Calculated properties

At the PET-OMat-S (machine-learned potential) level, CoPt₆Cu₅ in Immm (remark: without LO-TO splitting) shows a highest-frequency Γ mode without LO–TO splitting of 221 cm-1.